According to r2SCAN+rVV10 shifted to the HSE06 gap, C$_{6}$H$_{7}$ClINO$_{4}$ in No. 2 has an onset of direct absorption at 1 per μm of 4.70 eV, a calculated onset above band gap of 0.11 eV, an onset of direct absorption at 10 per μm of 4.76 eV, a direct absorption at 589 nm of 0.00 per μm and an efficiency of an ideal solar cell 0.5 μm thick by direct absorption of 0.0 %.

According to r2SCAN+rVV10, TlSeS in No. 5 has a mean Bader charge (Tl) of 0.56 e, a mean Bader charge (Se) of -0.33 e and a mean Bader charge (S) of -0.24 e.

According to HSE06 hybrid DFT, CaMnO$_{3}$ in No. 74 has a sizes of the largest moments within atomic spheres (Mn) of 2.55 μB. In the lab, CaMnO3 (perovskite, Pnma) shows an ordered moment of 2.7 μB (for Mn, 97% of Mn as Mn4+).

According to r2SCAN meta-GGA, K3PdH5 in P4/mbm has a r2SCAN gap without the coupling of 3.33 eV.

At the r2SCAN+rVV10 level, Cs2YbMgAs2 in P-4m2 shows a volume of 32.7 Å³ per atom.

According to r2SCAN+rVV10, KNaTiBr6 in P312 has a formation energy of -1.55 eV per atom.

According to HSE06 hybrid DFT, C14H14N2S3 in P-1 has a calculated least direct gap of 2.92 eV and a calculated band gap with spin-orbit coupling of 2.85 eV.

At the r2SCAN meta-GGA level, ScZr$_{2}$In$_{3}$ in No. 65 shows an elastic constant (C11) of 140 GPa, an elastic constant (C12) of 59.6 GPa, an elastic constant (C13) of 67.3 GPa, an elastic constant (C22) of 141 GPa, an elastic constant (C23) of 65.8 GPa and an elastic constant (C33) of 137 GPa.

According to r2SCAN meta-GGA, LaNiAsN in No. 129 has a bulk modulus of 138 GPa.

At the r2SCAN+rVV10 level, Rb2CeSe3 in C2/m shows an electron density of states mass of 33 m_e, an effective density of conduction states at 300 K of 4.7e+21 per cm³, a distance to the next conduction band of 0.00 eV, a hole mass of 3.2 m_e, a hole density of states mass of 3.0 m_e and an effective density of valence states at 300 K of 1.3e+20 per cm³.

According to r2SCAN+rVV10 shifted to the HSE06 gap, Cs$_{2}$Rb$_{3}$TlCl$_{6}$ in No. 12 has an onset of direct absorption at 1 per μm of 5.28 eV, a calculated onset above band gap of 0.06 eV, an onset of direct absorption at 10 per μm of 5.65 eV, a direct absorption at 589 nm of 0.00 per μm and an efficiency of an ideal solar cell 0.5 μm thick by direct absorption of 0.0 %.

According to r2SCAN meta-GGA, CrFe$_{2}$PtN in No. 123 has a permittivity at 633 nm (ε1) of -5.0 and a permittivity at 633 nm (ε2) of 21.